DFT results

Task: estimate the SevenNet-l3i5 (machine-learned potential) result for PtAu15 in P-6m2.
Answer: minimum optical phonon frequency ω_min at the Γ point (imaginary modes negative) 24.01 1/cm

Task: estimate the SevenNet-0 (machine-learned potential) result for Na3Mn2AsO6 in C2/m.
Answer: minimum optical phonon frequency ω_min at the Γ point (imaginary modes negative) 100.8 1/cm